Calculated properties

| Crystal | Space group | Method | Remark | Result |
|---|---|---|---|---|
| MgPdZn2Ga | #63 | r²SCAN | - | elastic stiffness constant C11 158 GPa; elastic stiffness constant C12 33.8 GPa; elastic stiffness constant C13 111 GPa; elastic stiffness constant C22 158 GPa; elastic stiffness constant C23 72.6 GPa; elastic stiffness constant C33 137 GPa |
| LiTlNd2Mo4O16 | #15 | r²SCAN | - | elastic stiffness constant C44 16.4 GPa; elastic stiffness constant C55 20.2 GPa; elastic stiffness constant C66 31.5 GPa; elastic stiffness constant C15 7.9 GPa; elastic stiffness constant C25 4.8 GPa; elastic stiffness constant C35 17.3 GPa |
| Ni7Rh | #225 | r²SCAN | - | elastic stiffness constant C11 311 GPa; elastic stiffness constant C12 174 GPa; elastic stiffness constant C44 143 GPa |
| antifluorite K2PtCl6 | - | r²SCAN+rVV10 | - | elastic stiffness constant C11 32.8 GPa; elastic stiffness constant C12 16.1 GPa; elastic stiffness constant C44 14.2 GPa |
| LiDyO2 | #14 | r²SCAN | - | elastic stiffness constant C44 57.7 GPa; elastic stiffness constant C55 63.0 GPa; elastic stiffness constant C66 49.4 GPa; elastic stiffness constant C15 35.9 GPa; elastic stiffness constant C25 4.1 GPa; elastic stiffness constant C35 25.1 GPa |
| ScMg2Ni | #139 | r²SCAN | - | elastic stiffness constant C11 102 GPa; elastic stiffness constant C12 45.9 GPa; elastic stiffness constant C13 53.5 GPa; elastic stiffness constant C33 54.0 GPa; elastic stiffness constant C44 48.4 GPa; elastic stiffness constant C66 42.4 GPa |
| Mg3Ge6P8 | P4332 | r²SCAN | - | elastic stiffness constant C11 84.0 GPa; elastic stiffness constant C12 35.7 GPa; elastic stiffness constant C44 38.7 GPa |
| RuRh5B4 | C2/m | r²SCAN | - | elastic stiffness constant C44 101 GPa; elastic stiffness constant C55 100 GPa; elastic stiffness constant C66 116 GPa; elastic stiffness constant C15 6.5 GPa; elastic stiffness constant C25 1.0 GPa; elastic stiffness constant C35 -47.7 GPa |
| alpha-NaFeO2-type SrHfN2 | R-3m | r²SCAN | - | elastic stiffness constant C11 340 GPa; elastic stiffness constant C12 83.4 GPa; elastic stiffness constant C13 73.4 GPa; elastic stiffness constant C33 369 GPa; elastic stiffness constant C44 111 GPa; elastic stiffness constant C14 12.0 GPa |
| Ag2HfAs2O6 | C2/m | r²SCAN | - | elastic stiffness constant C44 35.6 GPa; elastic stiffness constant C55 13.1 GPa; elastic stiffness constant C66 21.9 GPa; elastic stiffness constant C15 6.4 GPa; elastic stiffness constant C25 7.1 GPa; elastic stiffness constant C35 25.1 GPa |
| CoAl3 | #12 | r²SCAN | - | elastic stiffness constant C46 -11.8 GPa |
| IrWTe4 | Cm | r²SCAN+rVV10 | - | elastic stiffness constant C46 -8.2 GPa |
| LaIrCu4 | #65 | r²SCAN | - | elastic stiffness constant C11 190 GPa; elastic stiffness constant C12 111 GPa; elastic stiffness constant C13 83.6 GPa; elastic stiffness constant C22 209 GPa; elastic stiffness constant C23 100 GPa; elastic stiffness constant C33 250 GPa |
| C5H8NO8PSr2 | #2 | r²SCAN+rVV10 | - | elastic stiffness constant C45 1.9 GPa; elastic stiffness constant C46 2.1 GPa; elastic stiffness constant C56 -0.1 GPa |
| Y2WMnSi2C | Cm | r²SCAN | - | elastic stiffness constant C11 248 GPa; elastic stiffness constant C12 83.0 GPa; elastic stiffness constant C13 55.0 GPa; elastic stiffness constant C22 160 GPa; elastic stiffness constant C23 95.6 GPa; elastic stiffness constant C33 210 GPa |
| Hf2BSb | #194 | r²SCAN | - | elastic stiffness constant C11 195 GPa; elastic stiffness constant C12 87.8 GPa; elastic stiffness constant C13 97.7 GPa; elastic stiffness constant C33 235 GPa; elastic stiffness constant C44 100 GPa |
| Ag3VO4 | #31 | r²SCAN | elastically unstable | elastic stiffness constant C44 3.6 GPa; elastic stiffness constant C55 -1.9 GPa; elastic stiffness constant C66 1.7 GPa |
| AgAu(CN)4 | #13 | r²SCAN | - | elastic stiffness constant C46 1.4 GPa |
| La3C3Cl2 | #14 | r²SCAN | - | elastic stiffness constant C44 27.3 GPa; elastic stiffness constant C55 19.6 GPa; elastic stiffness constant C66 19.4 GPa; elastic stiffness constant C15 -10.0 GPa; elastic stiffness constant C25 -10.1 GPa; elastic stiffness constant C35 -4.6 GPa |
| LaMnSi2 | #63 | r²SCAN | - | elastic stiffness constant C11 162 GPa; elastic stiffness constant C12 48.4 GPa; elastic stiffness constant C13 43.5 GPa; elastic stiffness constant C22 155 GPa; elastic stiffness constant C23 53.1 GPa; elastic stiffness constant C33 156 GPa |
| BaY2NiO5 | #71 | r²SCAN+U | - | elastic stiffness constant C11 288 GPa; elastic stiffness constant C12 54.0 GPa; elastic stiffness constant C13 115 GPa; elastic stiffness constant C22 281 GPa; elastic stiffness constant C23 69.9 GPa; elastic stiffness constant C33 251 GPa |
| Sc4RuRh2 | #166 | r²SCAN | - | elastic stiffness constant C11 165 GPa; elastic stiffness constant C12 83.1 GPa; elastic stiffness constant C13 98.4 GPa; elastic stiffness constant C33 143 GPa; elastic stiffness constant C44 51.2 GPa; elastic stiffness constant C14 23.2 GPa |
| Ti3Mn | #71 | r²SCAN | - | elastic stiffness constant C44 83.8 GPa; elastic stiffness constant C55 76.9 GPa; elastic stiffness constant C66 48.6 GPa |
| Ti3Fe | #71 | r²SCAN | - | elastic stiffness constant C44 78.1 GPa; elastic stiffness constant C55 72.9 GPa; elastic stiffness constant C66 44.3 GPa |
| C16H20FeN14S2 | #2 | r²SCAN+rVV10 | - | elastic stiffness constant C44 14.2 GPa; elastic stiffness constant C55 15.3 GPa; elastic stiffness constant C66 7.6 GPa; elastic stiffness constant C14 2.2 GPa; elastic stiffness constant C15 1.2 GPa; elastic stiffness constant C16 -2.0 GPa |
| BaN | #12 | r²SCAN+rVV10 | - | elastic stiffness constant C44 19.0 GPa; elastic stiffness constant C55 21.8 GPa; elastic stiffness constant C66 23.3 GPa; elastic stiffness constant C15 9.7 GPa; elastic stiffness constant C25 -0.9 GPa; elastic stiffness constant C35 21.1 GPa |
| Ni2Se3O8 | #15 | r²SCAN+U | - | elastic stiffness constant C11 88.1 GPa; elastic stiffness constant C12 22.1 GPa; elastic stiffness constant C13 26.3 GPa; elastic stiffness constant C22 105 GPa; elastic stiffness constant C23 22.9 GPa; elastic stiffness constant C33 110 GPa |
| NaGaGe2O6 pyroxene | - | r²SCAN | - | elastic stiffness constant C44 67.4 GPa; elastic stiffness constant C55 35.0 GPa; elastic stiffness constant C66 53.6 GPa; elastic stiffness constant C15 30.6 GPa; elastic stiffness constant C25 21.5 GPa; elastic stiffness constant C35 12.3 GPa |
| ScZrSnC | #186 | r²SCAN | - | elastic stiffness constant C11 237 GPa; elastic stiffness constant C12 62.7 GPa; elastic stiffness constant C13 58.6 GPa; elastic stiffness constant C33 224 GPa; elastic stiffness constant C44 72.8 GPa |
| Sr3In8Ga3 | #71 | r²SCAN | - | elastic stiffness constant C44 20.3 GPa; elastic stiffness constant C55 21.9 GPa; elastic stiffness constant C66 19.0 GPa |
| Ca3InSn3 | #12 | r²SCAN | elastically unstable | elastic stiffness constant C44 11.0 GPa; elastic stiffness constant C55 23.8 GPa; elastic stiffness constant C66 7.6 GPa; elastic stiffness constant C15 0.4 GPa; elastic stiffness constant C25 3.4 GPa; elastic stiffness constant C35 -3.5 GPa |
| La4Si3 | #220 | r²SCAN | - | elastic stiffness constant C11 102 GPa; elastic stiffness constant C12 26.5 GPa; elastic stiffness constant C44 27.0 GPa |